Calculated properties

Li2KPS4 (space group I-42m) was studied in r2SCAN meta-GGA, where its modulus of the lithium nuclear quadrupole coupling e²Qq/h equals 0.133 MHz, its highest NQR transition frequency for Li equals 0.067 MHz, its electric field gradient (EFG) Vzz at phosphorus nuclei equals 0.054 ×10²¹ V/m², its asymmetry parameter of the electric field gradient at P equals 0.00, its electric field gradient (EFG) Vzz at sulfur nuclei equals 19.6 ×10²¹ V/m² and its asymmetry parameter of the electric field gradient at S equals 0.12.
Within r2SCAN meta-GGA, Eu3Ge5 (space group Cmcm) is found to have a number of electrons in occupied 4p states per Ge atom of 2.6 and a centre of gravity of the occupied Ge 4p states with respect to the Fermi energy of -2.91 eV.
GaMg6Ca (space group Amm2) was studied in r2SCAN meta-GGA (remark: elastically unstable), where its C11 equals 62.7 GPa, its C12 equals 15.0 GPa, its C13 equals 29.1 GPa, its C22 equals 81.6 GPa, its C23 equals 27.8 GPa and its C33 equals 43.2 GPa.
PdLaCsO3 (space group C2/m) was studied in r2SCAN meta-GGA, where its mh* along b equals 1.2 m_0 and its mh* (∥ c) equals 6.4 m_0.
half-Heusler PdMnTe was studied in HSE06 hybrid DFT, where its calculated energy gap equals 0.0 eV.
Within r2SCAN meta-GGA, Sn2RhSr2 (space group C2/m) (remark: metallic, and in good metals electrons carry most of the heat) is found to have a B/G of 2.32, a longitudinal elastic wave velocity (vl) of 3.58 km s⁻¹, a vt of 1.87 km s⁻¹, a vm of 2.09 km s⁻¹, a Debye temp. of 204 K and a theoretical minimum κL of 0.43 W/m·K.
Mn2InCr3Se8 (space group R-3m) was studied in r2SCAN meta-GGA, where its saturation magnetization equals 0.70 T.
BaAl2 (space group P6/mmm) was studied in r2SCAN meta-GGA, where its spectral width of the hyperbolic regime equals 0.00 eV and its mean ε2 over 800–2500 nm (interband only, no Drude term) equals 21.